aqueous [Ca(C2H3O2)(H2O)6]⁺, dodecahedral, singlet, ligand bound by 2 carboxyl O; ligand, in any protonation state: acetate | ωB97M-V/SMD//B3LYP-D4 with no outer waters | lowest Ca–O(carboxyl) Wiberg bond index 0.06 | highest WBI among the bonds from Ca to the ligand's carboxyl O atoms 0.07 | lowest Wiberg index between calcium and an aqua ligand 0.05 | maximum calcium–water bond order (Wiberg) 0.06